formula	case	method	remark	result
gaseous SiH2(OH)	name: dihydrido(hydroxo)silicon	r2SCAN-D4//ωB97X-D3(BJ)	not checked against measurements	ionisation energy (vertical) 8.45 eV; IP_ad 7.47 eV; vertical electron affinity EA_v 0.38 eV; electron affinity E(optimized neutral) − E(optimized anion) 1.00 eV; first VDE of the corresponding monoanion 1.70 eV
gaseous InHBr2	name: dibromohydridoindium	B2GP-PLYP-D3(BJ)//ωB97X-D3(BJ)	not checked against measurements	ionisation energy (vertical) 10.47 eV; IP_ad 9.82 eV; vertical electron affinity EA_v 0.46 eV; electron affinity E(optimized neutral) − E(optimized anion) 1.75 eV; first VDE of the corresponding monoanion 2.72 eV
gaseous Mn(OAc)	name: (acetato)manganese	ωB97M-V//ωB97X-D3(BJ)	not checked against measurements	ionisation energy (vertical) 7.18 eV; IP_ad 6.94 eV; vertical electron affinity EA_v 0.80 eV; electron affinity E(optimized neutral) − E(optimized anion) 0.90 eV; first VDE of the corresponding monoanion 1.32 eV
gaseous WOF4	name: tetrafluorooxotungsten	B2GP-PLYP-D3(BJ)//ωB97X-D3(BJ)	not checked against measurements	ionisation energy (vertical) 14.40 eV; IP_ad 13.09 eV; vertical electron affinity EA_v 1.75 eV; electron affinity E(optimized neutral) − E(optimized anion) 2.29 eV; first VDE of the corresponding monoanion 2.84 eV
gaseous RuCpCl	name: chloro(cyclopentadienyl)ruthenium	B2GP-PLYP-D3(BJ)//ωB97X-D3(BJ)	not checked against measurements	ionisation energy (vertical) 7.87 eV; IP_ad 7.67 eV; vertical electron affinity EA_v 0.48 eV
gaseous FeCl(CO)3	name: tricarbonylchloroiron	ωB97M-V//ωB97X-D3(BJ)	not checked against measurements; a ground state's spin is unsure	ionisation energy (vertical) 8.44 eV; electron affinity E(optimized neutral) − E(optimized anion) 2.50 eV
gaseous SiMe3(OiPr)	name: isopropoxytrimethylsilane	ωB97M-V//ωB97X-D3(BJ)	not checked against measurements	ionisation energy (vertical) 9.56 eV; IP_ad 9.08 eV
gaseous Mo(NtBu)2(NMe2)2	name: bis(tert-butylimido)bis(dimethylamido)molybdenum	r2SCAN-D4//ωB97X-D3(BJ)	not checked against measurements	ionisation energy (vertical) 6.58 eV; IP_ad 6.57 eV; electron affinity E(optimized neutral) − E(optimized anion) 0.34 eV; first VDE of the corresponding monoanion 1.11 eV
gaseous SiMe2(OH)	name: hydroxodimethylsilicon	CCSD(T)//ωB97X-D3(BJ)	not checked against measurements	ionisation energy (vertical) 7.38 eV; IP_ad 6.19 eV; vertical electron affinity EA_v 0.39 eV; electron affinity E(optimized neutral) − E(optimized anion) 0.98 eV; first VDE of the corresponding monoanion 1.55 eV
gaseous CF3COF	name: trifluoroacetyl fluoride	PBE0-D3(BJ)//ωB97X-D3(BJ)	-	ionisation energy (vertical) 12.72 eV; IP_ad 12.03 eV
gaseous Al(iPr)	name: isopropylaluminium	ωB97M-V//ωB97X-D3(BJ)	-	ionisation energy (vertical) 7.34 eV; IP_ad 7.14 eV
gaseous Ir(O)H2	name: dihydridooxoiridium	CCSD(T)//ωB97X-D3(BJ)	not checked against measurements	ionisation energy (vertical) 9.71 eV; IP_ad 9.10 eV; vertical electron affinity EA_v 2.05 eV; electron affinity E(optimized neutral) − E(optimized anion) 2.29 eV; first VDE of the corresponding monoanion 2.42 eV